crystal & space group & system & theory & remark & result \\
\hline
TaW3Se6Te2 & P-6m2 & Nb incorporated on the W sublattice (Nb_{W}) (next to 3 Se and 3 Te), 1-in-9 replacement & r²SCAN & - & density of states within about 0.4 eV of the Fermi level 0.334 states/eV per atom \\
Mg2HgZnS4 (magnesium mercury zinc sulfide) & P3m1 & (11-20) surface plane, 8.0 Å thin film & r2SCAN+SOC & doubtful: it includes the strain energy of another functional's geometry & surface energy 0.46 J/m2 \\
Au2Cu & Pnma & (100) surface, 8.3 Å film & optPBE-vdW & - & work function 5.03 eV \\
Zr-Pd-Zn compound Zr3PdZn2 & P4/mmm & - & PBEsol & - & elastic constant C33 153.9 GPa; elastic constant C44 50.92 GPa; Poisson's ratio (Hill average) 0.382 \\
Mn-Fe-Ni compound MnFe2Ni & R-3m & (11-20) surface plane, 4.9 Å thin film & PBEsol+DMFT & - & largest lasting moment of a d shell in the paramagnet 3.182 μB; largest instantaneous moment of a d shell 3.458 μB \\
Sc-Zr compound ScZr4 & C2/m & neutral Sc antisite on the Zr site (Sc_{Zr}), Sc-rich case, periodic cell with 30 atoms & HSE06 & doubtful: it includes the strain energy of another functional's geometry & defect formation energy 0.03 eV \\
CaMg5Ga2 & Immm & - & r²SCAN & - & lattice constant a 4.131 Å; lattice constant b 8.395 Å; lattice constant c 10.55 Å; density 2.732 g/cm³; mean distance to the nearest neighbour 2.819 Å; shortest distance between two atoms 2.754 Å \\
Pt2NiSi4 (platinum nickel silicide) & R-3m & - & vdW-DF-cx & doubtful: it includes the strain energy of another functional's geometry & energy of formation -0.48 eV/atom \\